Computed values

r2SCAN gives Li3PaTi4O12 (space group Im-3) a first-neighbor distance r(Ti–O) of 1.94 angstrom, a first-neighbor distance r(Li–O) of 2.07 angstrom and a first-neighbor distance r(Pa–O) of 2.50 angstrom.

r2SCAN gives tetragonal intermetallic Sc₂ZrSn (space group No. 123) a mean Sc spin magnetic moment including the spin polarization it induces of 0.65 μ_B and a mean Zr spin magnetic moment including the spin polarization it induces of 1.04 μ_B.

r2SCAN gives orthorhombic intermetallic BaPd₄Pt (space group No. 65) a plasma frequency of 4.36 eV, a root-mean-square Fermi velocity of 4.12 ×10⁵ m/s, a resistivity–mean free path product (ρλ) of 11.5 ×10⁻¹⁶ Ω m², a smallest intraband plasma frequency of 3.59 eV, a plasma frequency along the direction where it is highest of 4.99 eV and a resistivity × MFP along the best axis of 8.35 ×10⁻¹⁶ Ω m².

r²SCAN+U predicts that cubic Fe₄O₄(AsO₄)₃ (space group No. 215) has a largest local spin moment inside an integration sphere of 3.37 μ_B and an E(best non-AM order) − E(best AM order) of -135 meV per magnetic atom.

r²SCAN+rVV10 gives triclinic C₁₂H₁₈Cl₂N₂PdS (space group No. 2) an effective hole mass 18° away from the [110] direction of 5.2 m_0, an effective hole mass 2° away from the [11̄0] direction of 5.9 m_0 and a hole eff. mass (18° from ab-plane normal) of 11 m_0.

r²SCAN+rVV10 gives Cs2Hg2SnI4 (space group I4/mmm) a ΔHf of -0.96 eV/atom.

r2SCAN predicts that SrCu3Au2 (space group P6/mmm) has a N(EF) of 0.37 per eV per atom.

r2SCAN gives tetragonal neodymium gold silicide NdAu₂Si₂ (space group No. 139) an unscreened free-carrier plasma energy ħω_p of 5.18 eV, a lowest plasmon frequency of 15.15 eV, a solar energy absorption of an opaque layer of 45 %, a daylight transmittance of a 10 nm film of 25 %, a hyperbolic bandwidth of 0.00 eV and an avg. Im ε_inter for λ from 800 to 2500 nm of 22.

r²SCAN+U predicts that monoclinic nickel aluminum oxide NiAl₂O₄ (space group No. 8) has a ΔHf of -2.77 eV/atom. In the lab, NiAl2O4 (Fd-3m) shows a formation enthalpy of -459.25 kcal/mol (298 K).

r²SCAN+rVV10 shifted to the HSE06 gap predicts that Rb3Ba2NpS6 (space group C2/m) has a n(589 nm) nearly ⊥ ab of 2.22, a refractive index along the b axis at 589 nm of 2.32 and a refractive index n at 4° from [100] (λ = 589 nm) of 2.34.

r2SCAN gives hexagonal intermetallic CaPd₃Sn₂ (space group No. 191) a plasma frequency of 4.92 eV, a root-mean-square Fermi velocity of 6.30 ×10⁵ m/s, a resistivity–mean free path product (ρλ) of 14.4 ×10⁻¹⁶ Ω m², a smallest intraband plasma frequency of 3.75 eV, a plasma frequency along the direction where it is highest of 6.67 eV and a resistivity × MFP along the best axis of 9.18 ×10⁻¹⁶ Ω m².

r²SCAN+rVV10 shifted to the HSE06 gap predicts that triclinic C₃₆H₃₀As₂N₂O₄Pd (space group No. 2) has a long-wavelength index of refraction of 1.86, a high-frequency dielectric constant of 3.45, an index of refraction at 589 nm of 1.92, a Δn(λ → ∞) of 0.130, a birefringence at 589 nm of 0.140 and an Abbe no. of 18.

r2SCAN gives CaAuGa2Al (space group Imm2) a mean Ca Bader volume of 14.1 Å3, a mean Au Bader volume of 30.7 Å3, a mean Ga Bader volume of 21.3 Å3 and a mean Al Bader volume of 10.8 Å3.

r2SCAN gives monoclinic lithium copper hafnium selenide LiCuHfSe₃ (space group No. 11) a first-neighbor distance r(Cu–Se) of 2.39 angstrom, a first-neighbor distance r(Hf–Se) of 2.62 angstrom and a first-neighbor distance r(Li–Se) of 2.81 angstrom.

r2SCAN gives hexagonal gadolinium cobalt boride GdCo₄B (space group No. 191) a first-neighbor distance r(Co–B) of 2.05 angstrom, a dNN(Co–Co) of 2.42 angstrom and a first-neighbor distance r(Gd–Co) of 2.91 angstrom.

r2SCAN predicts that orthorhombic intermetallic Cu₅In (space group No. 65) has a mean Bader charge on copper atoms of -0.08 e and a mean Bader charge on indium atoms of 0.38 e.